Computed values

Formula, Symmetry, Case, Method, Result
Ru-Ga compound Ru₃Ga, Pm-3m, -, revTPSS, calculated energy gap 0.00 eV
Ni-Au-Sn compound Ni₂AuSn, F-43m, fixed Ni₂CuSn cell, DFT-r2SCAN, net magnetic moment μ 0.00 μ_B/atom
C₆H₄ClNO, P2₁, (100)-plane biaxial strain: +1%, r2SCAN+D3(BJ), "direction-averaged hole mass mh (harmonic mean) 3.415 mₑ; ΔE vs. the undeformed cell 0.126 meV atom⁻¹; average in-plane normal stress (+ tensile, − compressive) 0.138 GPa"
gold germanide Au₇Ge, Fm-3m, -, DFT-PBEsol, compression modulus 157 GPa